Simulation summary

Q: What does r2SCAN meta-GGA give for the (100) facet of BaGa6Mg2 (space group No. 71) (8.6 Å film) (remark: doubtful)?
A: The N(E) within ~0.2 eV of EF is 0.321 states/eV per atom.

Q: What does r2SCAN meta-GGA give for Co6Fe5Si (space group No. 71) (remark: without LO-TO splitting)?
A: The highest Γ-point phonon frequency is 330 1/cm.